We ran r2SCAN+rVV10 on Ba6BiI5 [C2/m] and found that its states at the Fermi level is 0.54 per eV per atom.